Calculated properties

Li3Sc3TiS8 (space group R-3m) by HSE06 -> calculated direct gap E_g^dir 1.87 eV, calculated band gap with SOC 1.83 eV
Na2Ce(CO3)(PO4) (space group P21/m, #11) by HSE06 -> calculated direct gap E_g^dir 4.55 eV
BeH2Br2 (space group C2/c) by HSE06 -> calculated direct gap E_g^dir 5.70 eV, calculated band gap with SOC 5.51 eV
LiNbIrIn (space group F-43m, #216) by HSE06 -> calculated direct gap E_g^dir 1.60 eV, calculated band gap with SOC 1.06 eV, calculated SOC-corrected minimum direct gap 1.51 eV